First-principles data

tetragonal YNi2Sb2 (P4/nmm, #129) | r²SCAN | imaginary part of the interband dielectric function at 0.5 eV 59 | imaginary part of the interband dielectric function at 0.75 eV 47 | imaginary part of the interband dielectric function at 1 eV 27 | imaginary part of the interband dielectric function at 1.25 eV 20 | imaginary part of the interband dielectric function at 1.5 eV 18 | imaginary part of the interband dielectric function at 2 eV 18
HfBi4 (P4/mcc) | r2SCAN+rVV10 | imaginary part of the interband dielectric function at 0.5 eV 84 | imaginary part of the interband dielectric function at 0.75 eV 53 | imaginary part of the interband dielectric function at 1 eV 36 | imaginary part of the interband dielectric function at 1.25 eV 28 | imaginary part of the interband dielectric function at 1.5 eV 27 | imaginary part of the interband dielectric function at 2 eV 25
rhombohedral Zr2Be17 (R-3m, #166) | r²SCAN | imaginary part of the interband dielectric function at 3 eV 16 | imaginary part of the interband dielectric function at 5 eV 11
tetragonal Ca2NiAu3Al4 (P-4m2, #115) | r²SCAN | imaginary part of the interband dielectric function at 3 eV 6.9 | imaginary part of the interband dielectric function at 5 eV 5.4
NiGeAs (Pmn21) | r²SCAN | imaginary part of the interband dielectric function at 3 eV 28 | imaginary part of the interband dielectric function at 5 eV 10
ZrTaGa (Fmmm) | r²SCAN | imaginary part of the interband dielectric function at 0.5 eV 46 | imaginary part of the interband dielectric function at 0.75 eV 38 | imaginary part of the interband dielectric function at 1 eV 36 | imaginary part of the interband dielectric function at 1.25 eV 27 | imaginary part of the interband dielectric function at 1.5 eV 26 | imaginary part of the interband dielectric function at 2 eV 20
Y4Sn3 (I-43d) | r²SCAN | imaginary part of the interband dielectric function at 0.5 eV 18 | imaginary part of the interband dielectric function at 0.75 eV 24 | imaginary part of the interband dielectric function at 1 eV 37 | imaginary part of the interband dielectric function at 1.25 eV 31 | imaginary part of the interband dielectric function at 1.5 eV 19 | imaginary part of the interband dielectric function at 2 eV 17
tetragonal Zr2PdZn (P4/mmm, #123) | r²SCAN | imaginary part of the interband dielectric function at 3 eV 10 | imaginary part of the interband dielectric function at 5 eV 7.5
Sc8OsAg2 (C2/m) | r²SCAN | imaginary part of the interband dielectric function at 3 eV 13 | imaginary part of the interband dielectric function at 5 eV 5.2
orthorhombic TiRu6Si5 (Cmmm, #65) | r²SCAN | imaginary part of the interband dielectric function at 3 eV 24 | imaginary part of the interband dielectric function at 5 eV 10
CaIr2GaAs (P4/nmm) | r²SCAN | imaginary part of the interband dielectric function at 3 eV 11 | imaginary part of the interband dielectric function at 5 eV 6.2
tetragonal LaAg6Ga2 (P4/mmm, #123) | r²SCAN | imaginary part of the interband dielectric function at 3 eV 5.6 | imaginary part of the interband dielectric function at 5 eV 6.2